{"formula": "pre-reactive complex for gas-phase ligand exchange between RhF6 and In(CH3)3 to form Rh(CH3)F5 and In(CH3)2F", "case": "quartet state", "xc": "ωB97X-D3(BJ)", "In–F distance (bond formed in the reaction) [Å]": 2.11, "Mayer bond order of the In–F bond formed in the reaction": 0.42}
{"formula": "bimolecular gas-phase insertion step SiF2 + InF3 → In(SiF3)F2", "xc": "ωB97X-D3(BJ)", "In···F distance for the cleaved bond in the product [Å]": 3.39, "MBO of the broken In–F bond in the product": 0.00, "r_In–Si (new bond, product geometry) [Å]": 2.51, "Mayer bond order between the newly bonded In and Si atoms in the product": 0.91, "r_Si–F (new bond, product geometry) [Å]": 1.58, "Mayer bond order between the newly bonded Si and F atoms in the product": 1.18}